{"formula": "CaPdF6(01-12) [R-3]/tantalum(V) nitride (001) [Cmcm] heterointerface, lattice match 2", "xc": "r²SCAN+rVV10 with HSE06 band edges", "valence band offset Ev(film) − Ev(substrate) [eV]": -3.33, "conduction band offset Ec(film) − Ec(substrate) [eV]": -1.13}